Formula	Space group	System	Method	Remark	Result
amorphous InGaZnO4 of low density (5.24 g/cm³)	-	H atom (neighbours Ga at 1.65 Å (which has 3 O), Zn at 1.74 Å (3 O); nearest O at 2.40 and 2.59 Å) at an O vacancy holding one H (charge +1; as H on metal; the missing O was bonded to 1 Ga and 2 Zn; nearest metals Ga at 1.9 Å, Zn at 2.1 Å, Zn at 2.2 Å, Zn at 3.0 Å and Ga at 3.0 Å)	r2SCAN	such values missed their lab check, which had only other elements; a learned potential made the glass; includes a lasting rearrangement of the glass	²H quadrupole coupling constant C_Q 0.085 MHz; asymmetry parameter of the nuclear quadrupole interaction 0.11
diamond cubic Si	Fd-3m	Ni on Si's site, net spin 1 μB at charge +1 and 0 μB at charge 0	HSE06	the spin is unsure; such barriers missed their lab check, and real ones can be far lower	electron capture barrier from Marcus theory (initial charge state +1) 1.33 eV; hole capture barrier E_b (classical, CCD, initial charge state q = 0) 0.00 eV; Marcus-theory energy barrier to hole capture, initial charge 0 0.00 eV
near-interfacial V_O defect with one N atom added, a-Al₂O₃ on a-InGaZnO₄	-	0.2 Å deep in a-InGaZnO₄, measured from interface 1	HSE06	one site in one model; not checked against measurements	N binding energy at fixed charge state q = +1 (free-atom reference, positive = bound) 3.59 eV; N binding energy at fixed charge state q = 0 (free-atom reference, positive = bound) 3.69 eV
tetragonal (P42/nmc) ZrO₂ co-doped with Y on 6.25% and Ti on 3.12% of the cation sites, with compensating vacancies on 1.56% of the O sites	-	σ = 0, single SQS configuration, Zr₂₉Y₂TiO₆₃	r2SCAN	the same calculation in r2SCAN+rVV10 missed its lab check	energy referenced to the polar Pca21 structure -8.8 meV per formula unit
polar Pca2₁ phase of Hf₀.₅Zr₀.₅O₂ with 6.25 cat.% Ga and F on 3.12% of anion sites	-	σ = 0, single SQS configuration, Hf₁₅Zr₁₅Ga₂O₆₂F₂	r2SCAN+rVV10	-	average Born effective charge of Ga 3.53 e; average Born effective charge of Hf 5.21 e; average Born effective charge of Zr 5.30 e; average Born effective charge of O -2.60 e; average Born effective charge of F -1.57 e
ordinary-density a-SiO₂ constructed with a bond-switching algorithm	-	one CO molecule, at the bottleneck of one simulation cell, in a ring of 10 Si and 10 O, centered 2.5 Å from the nearest atom of the unperturbed glass, shortest O–O contact 2.68 Å	PBE0-D3(BJ) on r2SCAN+rVV10 geometries	not checked against measurements; the glass is a bond-switching model	permeation activation energy E_P (maximum along the most favorable pathway through the glass, measured from the free gas) 0.28 eV; overall diffusion barrier along the optimal minimum-energy path (MEP) through the glass, referenced to the lowest-energy site 0.63 eV
Al₂O₃ (aluminum(III) oxide)	R-3c, #167	corundum phase, relaxed shear deformation on the (11-20) plane in the [1-100] direction	HSE06 on r2SCAN geometries	the same calculation in r2SCAN missed its lab check; in r2SCAN an instability sets in before the peak	theoretical strength in shear τ_th (estimated at the strain of the r²SCAN stress peak) 19.9 GPa
silicon dangling bond with three carbon back bonds near the interface between SiO₂ and the polar surfaces of 4H-SiC	-	0.8 Å into the 4H-SiC from interface 1, the Si face, (0001), of 4H-SiC against SiO2, total charge 0, reaction: Si• + NH3 → Si-NH2 + H	r2SCAN	one path at one site in one model; an end point may not be fully relaxed; more than one step, with one saddle converged; not checked against measurements	ΔE_TS vs. DB⁰ + NH₃(g) 2.34 eV
clean Al(110) surface after uptake of 8.9 I atoms/nm²	-	removal of one surface atom as AlI2(g), 0.90 nm^2 surface supercell	rev-vdW-DF2//r2SCAN+rVV10	not checked against measurements; a rebuilt layer, which a real surface needn't reach; an upper bound	energy of removal at the most favourable site found, using surface ligands where any are needed 2.09 eV
two-atom system of uncharged H and B in free space	-	lowest state found, classical two-body scattering using the repulsive portion of V(R), COM collision energy	scalar-relativistic CCSD(T)	not checked against measurements	momentum-transport cross section for collisions at 100 eV 0.351 Å²; momentum-transport cross section for collisions at 300 eV 0.108 Å²; momentum-transport cross section for collisions at 1000 eV 0.0223 Å²
reaction Rh(cod)(Cp)* + H* → Rh(cod)* + CpH* on Rh(211)	-	cod: 1,5-cyclooctadiene	harmonic transition-state theory on optB88-vdW//rev-vdW-DF2	the same calculation in rev-vdW-DF2 missed its lab check on barriers; the saddle is only one stage's, and another may be higher; a lower path, on which other bonds change too, may exist; DFT didn't follow the whole path	common logarithm of the rate constant of the forward reaction in s⁻¹ per site, at 200 °C and unit coverages 3.4; common logarithm of the rate constant of the forward reaction in s⁻¹ per site, at 300 °C and unit coverages 5.1; common logarithm of the rate constant of the forward reaction in s⁻¹ per site, at 400 °C and unit coverages 6.3; log10 k_b (s⁻¹ per site, unit coverages) at 300 °C -6.8
lone Li atom on unsupported monolayer 1H-MoS₂ with one S vacancy on the upper face, under 4% in-plane biaxial tension	-	at the saddle point for penetration through the sheet	r2SCAN+rVV10	-	energy penalty for distorting the sheet 1.90 eV
rutile TiO2 with 1 Y for Ti and 1 P for Ti in 8 formula units	-	lowest arrangement found, stress-free, space group P1	r2SCAN+rVV10	not checked against measurements	largest O displacement magnitude u_max from ideal positions 0.62 Å
monoclinic hafnium(IV) oxide	P2₁/c, #14	C_O-Cuᵢ associate, lowest-energy configuration for each charge state	HSE06	not checked against measurements	lowest diagonal component of the elastic dipole tensor in its principal axes, for charge state -1 and a Fermi level at the valence band edge (positive if it swells the crystal) 11.2 eV; second-largest principal value of the elastic dipole tensor P_ij at q = -1 with the Fermi level at the valence band edge (positive sign for expansion) 13.4 eV; highest elastic dipole principal value for the defect with charge -1, Fermi level at the top of the valence band (expansion positive) 21.3 eV
substitutional Ga at the Si site 2.5 Å below the Ni/Si-terminated NiSi(111) surface	-	b < a < c setting	rev-vdW-DF2	-	vertical offset of Ga above the highest atoms of the clean substrate -2.41 Å; shift of Ga from its lattice site 0.08 Å; shortest d(Ga–Ni) 2.34 Å; shortest d(Ga–Si) 2.69 Å; Bader net atomic charge Q(Ga) 0.41 e; greatest distance moved by a host atom 0.18 Å
amorphous mixed oxide of indium, gallium and zinc in the atomic proportions 2:3:1	-	O atom (neighbours Ga at 1.96 Å (which has 3 O), Zn at 1.97 Å (4 O), Ga at 2.03 Å (5 O), In at 2.19 Å (5 O); 2.45 Å from the defect) at an O vacancy (charge +1; the missing O was bonded to 1 In and 2 Ga; nearest metals Ga at 1.8 Å, In at 2.3 Å, Ga at 2.6 Å, Ga at 3.4 Å and Ga at 3.8 Å)	LAK on r2SCAN geometries	not checked against measurements; a learned potential made the glass; this form is never the stable one in HSE06	one-third of the trace of the ¹⁷O hyperfine tensor -153 MHz; ¹⁷O HFC tensor principal value of least magnitude -140 MHz; intermediate-magnitude principal value of the ¹⁷O hyperfine tensor -140 MHz; ¹⁷O hyperfine tensor eigenvalue of greatest magnitude -179 MHz
c-boron monoarsenide	-	F_As, charge state -1, 1 unpaired electron, off-center F	HSE06	-	distance r(F–B) to the nearest B (counting atoms neighbouring F or its initial position) 1.38 Å; F–B stretching force constant for the nearest B among the neighbors of F and of its initial site 25.2 eV/Å²; fluorine–boron separation (2nd closest B atom neighbouring F or its initial position) 2.63 Å; F–B bond-stretching force constant k (2nd closest B among the neighbours of F and of its original site) 1.4 eV/Å²; F–B distance (3rd to 4th nearest B among the neighbors of F and of its initial site) 2.64 Å; longitudinal spring constant between fluorine and its 3rd through 4th nearest boron atoms among the neighbors of its relaxed and initial positions 0.9 eV/Å²
Ti₂P	P-62m, #189	r2SCAN-relaxed structure	HSE06	-	ballistic conductance per unit area across the (0001) plane 0.321 ×10¹⁵ S/m²; ballistic conductance per unit area across the (10-10) plane 0.346 ×10¹⁵ S/m²; ballistic conductance per unit area across the (11-20) plane 0.344 ×10¹⁵ S/m²; ballistic conductance per unit area across the (10-11) plane 0.326 ×10¹⁵ S/m²
two-atom system of uncharged Na and Au in free space	-	lowest-energy state found, with respect to the isolated atoms	scalar-relativistic LDA	not checked against measurements	potential energy of interaction with the atoms 0.6 Å apart 718.4 eV; potential energy of interaction with the atoms 0.7 Å apart 421.9 eV; potential energy of interaction with the atoms 0.8 Å apart 257.9 eV; potential energy of interaction with the atoms 0.9 Å apart 162.0 eV; potential energy of interaction with the atoms 1 Å apart 103.6 eV; potential energy of interaction with the atoms 1.1 Å apart 66.51 eV
slab model of the tetragonal ZrO₂ (100) surface (P42/nmc, free-standing, 3 cation layers)	-	pristine surface, indexed using lattice parameters 3.6, 3.6 and 5.2 Å	HSE06 on r2SCAN+rVV10 geometries	not checked against measurements	E_rel of the parent crystal (reference: bulk monoclinic P21/c) 95.3 meV per cation
single Co adatom on free-standing pristine monolayer h-BN under 6% biaxial tensile strain	-	at the saddle point for penetration through the sheet	r2SCAN+rVV10	-	perpendicular distance from the mid-plane of the sheet 0.00 Å; QTAIM charge of Co 0.40 e; μ_Co (Hirshfeld) 0.96 μ_B; total magnetic moment 1 μ_B; d_min(Co–N) 1.76 Å; d_min(Co–B) 1.79 Å
monoclinic (P21/c) ZrO2 with Y on 6.25% of the cation sites and Nb on 6.25% of the cation sites	-	clamped to the polar phase's (001) plane at -2% biaxial strain, in its own lowest orientation, one quasi-random Zr28Y2Nb2O64 cell	r2SCAN+rVV10	-	cell angle beta 97.8 deg; V per cation 34.12 Å3; average biaxial film stress σ_f (compressive negative) -9.3 GPa
clean (110) facet of W	-	reaction Hf(MeCp)2Me(OMe) → Hf(MeCp)2(OMe)* + Me* (Hf(MeCp)2Me(OMe) = methoxo(methyl)bis(methylcyclopentadienyl)hafnium) at a full inhibitor layer of (dimethylamino)trimethylsilane (bound by SiMe3(NMe2) → SiC5H14N* + ½ H2; 2.0 per nm²), less one molecule per cell,, simulation cell cross-section 1.48 nm²	rev-vdW-DF2//r2SCAN+rVV10	not checked against measurements; from a constrained structure, not a true saddle	apparent barrier (transition state vs. separated reactants) -1.31 eV; E_TS − E_IS, with the adsorbed state as initial state (IS) 0.30 eV; ΔE_TS, inhibited minus uninhibited surface, each at its best site 1.23 eV
uncovered (110) face of molybdenum	-	surface Mo atom (bonded to 10 Mo, and to P of the adsorbate; 0.1 Å above the adsorbate-free surface's top heavy atom) beside reacted PH3 (split into P (on Mo) and 3 × H (on Mo)), 0.89 nm⁻² coverage	PBEsol ΔSCF on r2SCAN+rVV10 geometries	its lab check passed, but had no case like this; other products may be lower	Mo 3d5/2 binding energy (referenced to the Fermi level, calibrated to one measured line) 227.77 eV; ΔBE(Mo 3d5/2) vs. the substrate peak -0.12 eV
bare Ru(0001) vs. a-TiO₂ (4.1 OH/nm²)	-	initial uptake of bis(2,4-dimethylpentadienyl)ruthenium with no inhibitor, precursor partial pressure 10 Pa	transition-state theory on r2SCAN+rVV10 (no better than guessing on published processes)	this method missed its lab check on sticking probabilities; first steps on ideal surfaces, not a film's selectivity; one patch of a glass that a learned potential made; the limits are for a further step that takes 1 s or no time; this approach missed its lab check on selectivity; uptake on Ru(0001) may be too high	log10 uptake-rate ratio, Ru(0001) over TiO₂, at 150 °C (lower bound) 0.0; upper limit of the log10 uptake-rate ratio Ru(0001)/TiO₂ at 150 °C 3.6
oxidative addition reaction Ru(CO)₃ + NH₃ → RuH(NH₂)(CO)₃ in the gas phase	-	-	transition-state theory with Eckart tunneling on r2SCAN-D4//ωB97X-D3(BJ)	the same calculation in ωB97M-V missed its lab check on rates; overstated, as the saddle lies below the reactants; may be far slower at low pressure	log10 of the bimolecular rate constant in cm³/(molecule·s) at 100 °C (high-pressure limit) -9.3; log10 of the bimolecular rate constant in cm³/(molecule·s) at 200 °C (high-pressure limit) -9.7; log10 of the bimolecular rate constant in cm³/(molecule·s) at 300 °C (high-pressure limit) -10.3; log10 of the bimolecular rate constant in cm³/(molecule·s) at 400 °C (high-pressure limit) -10.8
CuAl₂ (copper dialuminide)	I4/mcm, #140	Na diffusion via vacancies, occupying the Al lattice site, associated with a missing Al atom	RPBE on r2SCAN geometries	not checked against measurements; an upper bound; activation energies built on it missed their lab check	in-plane migration barrier, (110) plane 1.39 eV; upper-bound activation energy for migration in three dimensions 1.58 eV; highest saddle-point energy for solute jumps, relative to the most stable solute–vacancy pair 0.97 eV
wurtzite zinc monoxide	P6₃mc, #186	Cu_Zn-Hᵢ associate, charge +1, spin 1/2, about Cs symmetry, nucleus: Zn with 4 O at 1.96 to 1.98 Å, 3.37 Å from the atom with the most spin, mean of 2 alike	r2SCAN on HSE06 geometries	the isotropic part lacks core polarization	⁶⁷Zn isotropic hyperfine interaction A_iso -2.29 MHz; ⁶⁷Zn dipolar hyperfine coupling T (A∥ = a_iso + 2T) 0.36 MHz
Ge	Fd-3m	Zr on Ge's site at the coherent twin boundary on (111), charge 0, relative to its site in the bulk	PBEsol on rescaled r2SCAN geometries (VASP)	not checked against measurements; a lower structure may be missing	site energy at 1.2 Å from the fault center (hexagonal stacking) 0.146 eV; segregation energy in a cubic-stacked layer 2.1 Å from the fault centre -0.492 eV
SiBrN(CH₃)₂* → N(CH₃)₂* + SiBr* on Si-terminated tetragonal WSi₂(112)	-	-	harmonic transition-state theory on RPBE//rev-vdW-DF2	-	log10 of the forward rate coefficient in s⁻¹ at 200 °C 12.9; log10 of the forward rate coefficient in s⁻¹ at 300 °C 12.9; log10 of the forward rate coefficient in s⁻¹ at 400 °C 13.0; log10 k_b (s⁻¹ per site, unit coverages) at 300 °C 8.3
β-Ga2O3	C2/m	Mn on Ga's site, charge 0, spin 2, on the Ga site with 6 O at a mean 2.00 Å, about C1 symmetry, nucleus: Ga with 4 O at 1.83 to 1.87 Å, 3.31 Å from the atom with the most spin	HSE06	-	C_Q(⁶⁹Ga) 15.8 MHz; nuclear quadrupole coupling asymmetry η 0.46; site spin magnetisation (Voronoi-cell integration) 0.004 electrons; atomic s spin population ρ_s (PAW sphere) 0.002 electrons; l = 1 component of the spin population in the atom's PAW sphere 0.002 electrons
dissociation of adsorbed CH₃C(CH)NCH into CH₂C(CH)NCH* and H* on Si-terminated CoSi₂(111)	-	-	harmonic transition-state theory on rev-vdW-DF2	this method missed its lab check on barriers	log10 of the forward rate coefficient in s⁻¹ at 200 °C 3.5; log10 of the forward rate coefficient in s⁻¹ at 300 °C 5.1; log10 of the forward rate coefficient in s⁻¹ at 400 °C 6.2; log10 k_b (s⁻¹ per site, unit coverages) at 300 °C 8.7